DFT results

r2SCAN+rVV10 run on Mg-doped polar orthorhombic (Pca2_1) Hf0.5Zr0.5O2 with Mg on 3.12% of cation sites, compensating vacancies on 1.56% and uncompensated vacancies on 1.56% of the O sites, stress-free, single Zr16Hf15MgO62 special quasirandom structure, collective polarization reversal through the nonpolar tetragonal intermediate finished: volume per cation site (at the transition state) = 33.47 Å³, calculated band gap (at the transition state) = 1.66 eV
DD-RSH-CAM run on C-type dysprosia, chromium at the dysprosium position, 8a site, CN = 6 (O), d_avg = 2.28 Å finished: distance from the Cr atom to its nearest neighbour, O (charge 0) = 2.07 Å, displacement of the Cr atom from the lattice site (charge 0) = 0.00 Å, distance from the Cr atom to its nearest neighbour, O (charge -1) = 2.16 Å, displacement of the Cr atom from the lattice site (charge -1) = 0.01 Å
DFT-HSE06 run on rhombohedral Bi2Se3 in R-3m, Fe on Bi's site, with the pure elements as reservoirs (remark: a hybrid suits this metal reservoir poorly; not checked against measurements) finished: formation energy with Fermi level in mid gap = -0.12 eV, most stable charge with Fermi level in mid gap = -1 e, formation energy with Fermi level at valence band top (charge 0) = 0.06 eV, formation energy with Fermi level at valence band top (charge -1) = 0.30 eV
DD-PBE0 on r2SCAN geometries run on an extra Rh atom in amorphous Y2Si2O7, charge +1, Fermi level at mid-gap, mean over cells' lowest sites (remark: not checked against measurements; a learned potential made the glass) finished: solution energy (against a free Rh atom) = -2.69 eV
r2SCAN+rVV10 run on non-polar orthorhombic (Pbcn) HfO2, clamped to the polar phase's (101) plane at +3% biaxial strain, in its own lowest orientation finished: volume per cation site = 36.14 Å³, mean in-plane stress (positive if tensile) = -1.9 GPa
DFT-r2SCAN run on amorphous indium gallium zinc oxide with an atomic ratio of In:Ga:Zn = 3:1:1, O atom (bonded to 3 In and 1 Zn; 3.66 Å from the defect) at an O vacancy holding one H (charge -1; as H on metal; the missing O was bonded to 2 In and 2 Zn; nearest metals Zn at 1.9 Å, In at 2.2 Å, In at 2.3 Å, Zn at 2.3 Å and Zn at 3.0 Å) (remark: such values missed their lab check; a learned potential made the glass; it may ionize in a larger cell; metals trap two of the electrons, and in HSE06 such forms are almost never as stable as charge +1; the sign means little, as η is near 1) finished: quadrupole coupling C_Q of ¹⁷O = -2.02 MHz, field-gradient asymmetry η = 0.94
RPBE//rev-vdW-DF2 run on elementary step RhF6* → RhF5* + F* on CH3-covered Rh(111) with 6.0 preadsorbed CH3 per nm², periodic surface cell of 1.01 square nanometres (remark: the search may have missed a lower arrangement of the layer) finished: activation barrier from the adsorbed reactant = 0.93 eV, energy of the transition state less that on the clean surface, both relative to the gas = -0.01 eV
RPBE run on P occupying Mo sites at the coincidence-lattice interface of tetragonal MoSi2(110) against N-terminated TiN(111), areal solute density 1/0.71 nm⁻², commensurate 4:9 surface cells, θ = 0.1°, ε(TiN) = 0.9%, 0.6% (remark: not checked against measurements; an idealized interface, with no sites tried inside the TiN; the solute relaxes over 1 Å off that site) finished: segregation energy from a substitutional site in bulk MoSi2 (negative if bound) (most stable site) = -4.69 eV
DFT-r2SCAN run on Cl on O's site in a stack of amorphous HfO2 between Ru(0001) electrodes, interface 1, a-HfO2 side, 8.6 Å from the electrode's surface plane, site bonded to 3 Hf, 10.5×10¹³ /cm² (remark: one site in one model; includes a wider rearrangement of the stack; not checked against measurements) finished: formation energy at the electrode's Fermi level (against Cl2 molecules and O2 molecules) = 1.72 eV
r2SCAN-D4//ωB97X-D3(BJ) run on protolytic cleavage of a ligand from ZrF4 by (CH3)2NNH2 yielding Zr(CH3N(CH3)NH)F3 and HF in the gas phase (remark: the same calculation in ωB97M-V missed its lab check on transition metals' reaction enthalpies) finished: reaction enthalpy at 298 K = 56.5 kJ/mol
DFT-HSE06 run on zinc-blende GaAs in F-43m, Os on Ga's site, charge 0, spin 1/2, about C3v symmetry, nucleus: As with 4 Ga at 2.45 Å, 6.12 Å from the atom with the most spin, mean of 3 alike (remark: sensitive to the k-mesh; rough, as it's sensitive to the k-mesh) finished: quadrupole coupling eQVzz/h of ⁷⁵As = 6.72 MHz, field-gradient asymmetry η = 0.15
LAK on r2SCAN geometries run on a-Ga-Zn-O (cation ratio Ga:Zn = 2:1), Ga atom (neighbours O at 1.88, 1.90, 1.98 and 2.01 Å; H at 1.65 Å; nearest metal Ga at 2.95 Å; 1.65 Å from the defect) at an O vacancy holding two H (charge +2; as one H on metal and a hydroxyl; the missing O was bonded to 2 Ga and 1 Zn; nearest metals Zn at 1.7 Å, Ga at 1.8 Å, Ga at 3.1 Å, Ga at 3.3 Å and Ga at 3.3 Å) (remark: such values missed their lab check; a learned potential made the glass; includes a lasting rearrangement of the glass) finished: quadrupole coupling C_Q of ⁷¹Ga = -11.4 MHz, field-gradient asymmetry η = 0.46
r2SCAN-D4//ωB97X-D3(BJ) run on homogeneous gas-phase protolytic reaction between Hf(NH2)2F2 and NH3 producing Hf(NH2)3F and HF (remark: the same calculation in ωB97M-V missed its lab check on transition metals' reaction enthalpies) finished: reaction enthalpy at 298 K = 119.6 kJ/mol
RPBE//r2SCAN+rVV10 run on Si(111), with one H on each top Si atom, etch step (*Si)Ge(OH)3 + H(g) → *Si• + GeH(OH)3(g) (H• breaking the last Ge-Si back bond, from the Ge side), 1.15 nm² cell (remark: r2SCAN+rVV10 missed its lab check on barriers; for an etchant aimed at that atom, though a free one may go elsewhere; no saddle was found; semilocal DFT tends to lower or remove radicals' barriers) finished: overall barrier (largest rise from any state to a later one, desorption included) = 0.00 eV
DD-RSH-CAM run on zincblende boron phosphide, tin at the phosphorus position (remark: unreliable, as a larger cell changes the relaxation energy greatly; this method missed its lab check on levels) finished: relaxation energy (electron capture at charge 0) = 0.14 eV
r2SCAN on HSE06 geometries run on ordered Hf0.5Zr0.5O2 in Pc, scandium at the hafnium position next to an oxygen vacancy, polar orthorhombic phase, Hf and Zr in alternate (001) planes, charge +2, spin 1/2, on the O site with 2 Hf and 1 Zr at a mean 2.11 Å, about C1 symmetry, nucleus: Sc with 6 O at 2.05 to 2.24 Å, part of the defect, 2.24 Å from the atom with the most spin (remark: transition-metal guests' couplings missed their lab check) finished: isotropic ⁴⁵Sc hyperfine coupling a = -10.5 MHz, axial ⁴⁵Sc hyperfine coupling b (A∥ = a + 2b) = 0.93 MHz
r2SCAN+rVV10 run on single Co adatom on Ru(0001) with 0.25 ML Pb substituted into the top layer (remark: not checked against measurements; the adatom is metastable, as it's lower once it enters or rearranges the surface; the slab's magnetism may be an artefact; the added element's arrangement is assumed) finished: hopping diffusion barrier in the easiest direction = 0.733 eV, barrier for exchange with a surface atom = 1.070 eV
RPBE//r2SCAN+rVV10 run on hydroxylated monoclinic ZrO2(-111), with 2.3 terminal OH, 2.3 bridging OH and 2.3 H2O per nm², etch step *Zr + *OH + HF(g) + NH3(g) → *Zr-F + H2O(g) + NH3(g) (HF turning OH into H2O, with NH3 as the proton's relay), 1.33 nm² cell (remark: not checked against measurements; the product is barely a minimum) finished: reaction energy (from the separated reactants to the adsorbed products, before desorption) = -1.13 eV
PBEsol on r2SCAN geometries run on interstitial W atom in normal-density a-SiO2 generated by bond switching, ensemble mean over amorphous models, lowest-energy site in each (remark: not checked against measurements; the glass is a bond-switching model; this method may prefer other sites) finished: transition level above valence band (+2/+1) = 1.27 eV, transition level above valence band (+1/0) = 2.48 eV
harmonic transition-state theory on optB88-vdW//rev-vdW-DF2 run on SiH2Cl2* dissociation to SiHCl2* + H* over I-precovered (5.9 nm⁻²), Si-terminated C54-TiSi2(111), periodic surface cell of 1.36 square nanometres (remark: the same calculation in rev-vdW-DF2 missed its lab check on clean surfaces' barriers; the layer has a lower arrangement that the search missed; the surface itself rearranges; counts from the reactant's rearranged layer; the top may be too high, as its layer is in a higher form than the reactant's) finished: log10 of the reaction probability per collision from the gas (300 °C, if the layer doesn't block it) = -10.1
DFT-r2SCAN run on vacant O site near the interface of orthorhombic-phase HfO2(100) on amorphous SiO2, 2.1 Å deep in the a-SiO2 layer measured from interface 2, bonded to 2 Si (remark: one site in one model; one charge is only metastable; the same calculation in HSE06 missed its lab check) finished: transition level above valence band of orthorhombic HfO2 (+1/0) = -0.09 eV
r2SCAN+rVV10 run on Ga:Hf0.5Zr0.5O2 in the antipolar Pbca phase, 12.5 cation% Ga, with compensating V_O on 3.12% of O sites, epitaxially strained to the (111) plane of the polar phase at -2% biaxial strain, in its own lowest-energy orientation, single Hf14Zr14Ga4O62 SQS (remark: not checked against measurements) finished: shortest edge of the pseudocubic cell = 4.972 Å, middle edge of the pseudocubic cell = 5.018 Å, longest edge of the pseudocubic cell = 5.188 Å
r2SCAN with HSE06 band edges run on ordered Ga0.75Al0.25P in P-43m, vanadium at the aluminum position, atomically ordered alloy, growth limit most favourable to defect formation, vanadium and aluminum chemical potentials of -1.72 and -1.37 eV, respectively, measured from the elements (remark: an unsure finite-size correction; not checked against measurements) finished: formation energy with Fermi level at valence band top (charge -3) = 8.87 eV
rev-vdW-DF2 run on reaction Ni(EtCp)2* → Ni(cyclo[C(CHCH3)CHCHCHCH])(EtCp)* + H* on Ni/Si-terminated NiSi(111) precovered with 3.9 I per nm², periodic surface cell of 1.54 square nanometres (remark: this method missed its lab check on clean surfaces' barriers; the layer rearranges into a higher form than its reference, and a lower one may exist; any barrier to entering the layer is left out) finished: energy of the transition state relative to the gas-phase reactant = -0.82 eV